DFT results

the reaction HCOOH* → CHOH* + O* on Ru(0001) precovered with 1.3 dmpd per nm², 1.59 nm² cell, dmpd: 2,4-dimethylpentadienyl by harmonic transition-state theory on rev-vdW-DF2 (remark: this method missed its lab check on clean surfaces' barriers) -> log10(k1/s⁻¹), forward step, T = 200 °C 5.7, log10(k1/s⁻¹), forward step, T = 300 °C 6.9, log10(k1/s⁻¹), forward step, T = 400 °C 7.7
fluorinated monoclinic HfO2(001), with 7.6 bridging F per nm², Cl atom (bonded to Hf of the surface) of reacted SiCl4 (split into Cl3Si (on Hf and O) and Cl (on Hf)), coverage 0.95 per nm² by HSE06 ΔSCF on r2SCAN+rVV10 geometries (remark: its lab check passed, but had no case like this; one of several forms of this termination; the surface is metastable, as it has a lower form; other products may be lower) -> binding energy Eb of the chlorine 2p3/2 level with respect to the vacuum level of the surface without adsorbates (calibrated to one measured line) 203.68 eV